Computed values

With r²SCAN, we obtain for defect pyrochlore Pb4Ru4O13 an energy gain of noncollinear order over the lowest collinear state of 0.0 meV per magnetic atom, a noncollinear stabilization energy with the crystal structure held fixed of 0.0 meV per magnetic atom, a stabilisation energy of non-coplanar magnetic order with respect to the lowest-energy planar or collinear order of 0.0 meV per magnetic atom, an energy gain of the lowest magnetic state found (collinear or noncollinear) over the trial's own order of 0.0 meV per magnetic atom, a net magnetization per magnetic atom after relaxation of the spin directions of 0.00 μ_B and a magnetisation μ₀M with spins free to rotate of 0.00 T.
Calculations on Hf3C2 (Fddd, #70) with r²SCAN yield a B0 of 180 GPa.
Calculations on a Hf2GaAl(211) slab (P4/mmm, #123) with r²SCAN yield a surface formation energy of 1.75 J/m^2.
Calculations on Li2Hf3N4 (Immm, #71) with r²SCAN yield a theoretical density of 9.24 g/cm3, a decomposition energy ΔEd (compound minus competing phases) of 78 meV atom⁻¹, a cohesive energy per atom of 6.15 eV/atom and a DOS at EF of 0.16 per eV per atom.
With r²SCAN, we obtain for a CsSc3Th2S6(0001) slab (P-3m1, #164) a work function of 1.89 eV.
Calculations on ScGa15N16 (I-43m, #217) with HSE yield a computed Eg^SOC of 3.16 eV.
With r²SCAN, we obtain for Sc2Si2O7 (P4_32_12, #96) an E_f of -3.41 eV/atom.
Calculations on SrSnAs2 (P21/c) with r²SCAN yield a total magnetic moment per atom of 0.00 Bohr magnetons per atom.
Calculations on CsAgZrTe2S (Pnma, #62) with r2SCAN+rVV10 yield an elastic shear modulus of 18 GPa and a Young's modulus E of 46 GPa.
Calculations on KSc(CO3)2 (I-42d, #122) with r²SCAN yield a V/N of 13.8 A^3/atom.
Calculations on BaCaPd4Si4 (P4/mmm, #123) with r²SCAN yield a B0 of 67 GPa.
Calculations on SrCaU2O8 (R-3m, #166) with r²SCAN yield a V/N of 13.2 A^3/atom.
With r2SCAN+rVV10, we obtain for InNbO2 (P-6m2) a theoretical density of 7.41 g/cm3, a cohesive energy per atom of 5.88 eV/atom and a DOS at EF of 0.227 per eV per atom.
With BEEF-vdW against the same mixture relaxed again, we obtain for CaY2Ir2GeSi2 (Cmcm, #63) (compare: mixture) an E(compound) − E(competing-phase mixture) in BEEF-vdW of 38 meV atom⁻¹.
Calculations on ZrTiTe4 (P2/m) with r2SCAN+rVV10 yield a theoretical density of 6.18 g/cm3, a decomposition energy ΔEd (compound minus competing phases) of 15 meV atom⁻¹, a cohesive energy per atom of 4.41 eV/atom and a DOS at EF of 0.33 per eV per atom.
Calculations on Rb2CuAl4Si2 (I4/mmm, #139) with r2SCAN+rVV10 yield a B0 of 30 GPa.
With r²SCAN, we obtain for MnNi2CdSb2 (I-42d, #122) a theoretical density of 7.99 g/cm3, a decomposition energy ΔEd (compound minus competing phases) of 43 meV atom⁻¹, a cohesive energy per atom of 3.35 eV/atom and a DOS at EF of 0.42 per eV per atom.
Calculations on GeW2O8 (P2_12_12_1, #19) with HSE yield an E_f of -1.96 eV/atom.
With PBE0, we obtain for the neutral oxygen vacancy (Vac_O) in wakefieldite (YVO4) a net magnetic moment of the vacancy supercell relative to the pristine supercell of 0.00 μ_B.
With r2SCAN+rVV10, we obtain for InGaN2 (I-42d) an elastic shear modulus of 78 GPa and a Young's modulus E of 203 GPa.
Calculations on CaScHf2N4 (R-3m, #166) with r²SCAN yield a V/N of 12.2 A^3/atom.
With r²SCAN, we obtain for Hf11N12 (R-3m, #166) a V/N of 11.8 A^3/atom.
Calculations on BaMgSn (P4/nmm, #129) with GGA-PBEsol yield a total magnetic moment per atom of 0.00 Bohr magnetons per atom.
Calculations on Mn2FeSn3 (Cmmm, #65) with r²SCAN yield a max. atomic moment of 3.32 μ_B, a magnetization of 0.00 T, an abs((N_↑ − N_↓)/(N_↑ + N_↓)) at EF of 0.00 % and an energy by which FM order is favored over the best competing order of -8 meV per magnetic atom.
With r²SCAN, we obtain for Ca5Ga6O14 (Cc, #9) a theoretical density of 4.45 g/cm3, a decomposition energy ΔEd (compound minus competing phases) of 104 meV atom⁻¹ and a cohesive energy per atom of 5.18 eV/atom.
Calculations on the (110) surface of V7Ir (I4/mmm) with r²SCAN yield a surface formation energy of 3.24 J/m^2.
With r2SCAN+U, we obtain for Li3Ni2Al3O8 (C2/m, #12) an elastic shear modulus of 119 GPa and a Young's modulus E of 292 GPa.
Calculations on GaAl3N4 (Pm, #6) with HSE yield a total magnetic moment per atom of 0.00 Bohr magnetons per atom.
Calculations on PbSiC2 (P3m1, #156) with GGA-PBEsol yield an E_f of 0.85 eV/atom.
Calculations on V2Ni2Pt (Immm) with r²SCAN yield a V/N of 12.5 A^3/atom.
Calculations on Hf8O15F2 (P-1) with HSE yield a computed band-gap energy of 5.78 eV.
Calculations on Ba2In2Si3O10S (Pca2_1, #29) with r²SCAN yield a V/N of 15.0 A^3/atom.